Computed values

Q: What does ωB97M-V//ωB97X-D3(BJ) give for the gas-phase dissociation Ga(SMe)3⁻ → Ga(SMe)2 + SMe⁻ (remark: not checked against measurements)?
A: The ΔE of dissociation at 0 K is 2.36 eV.

Task: estimate the ωB97M-V//ωB97X-D3(BJ) result for the Sb(SH)⁺ + SH dissociation channel of isolated Sb(SH)2⁺ (remark: not checked against measurements).
Answer: ΔE of dissociation at 0 K 2.97 eV